Within DFT-PBEsol, CdPb2SSe2 in I4mm (-0.8% isotropic strain within the (001) plane) is found to have a mean atomic volume of 25.2 Å³ per atom.

Within rVV10, C3H5AuFN in P21/m (remark: without LO-TO splitting) is found to have a maximum zone-center phonon frequency (no LO-TO splitting) of 3060 cm^-1.

Within DFT-HSE06, ordered AlP0.25As0.25Sb0.5 in I-42m is found to have a theoretical energy gap of 1.60 eV.

AsW in Pnma was studied in DFT-PBEsol (remark: doubtful: two programs disagree under PBEsol), where its extinction coefficient at 589 nm equals 2.785.